First-principles data

- zinc-blende GeSi (space group F-43m), Li on Ge's site: DD-RSH-CAM (remark: this charge state isn't settled) closest lithium–germanium distance, charge state +1 2.50 Å, off-centre displacement of the Li atom at charge +1 2.27 Å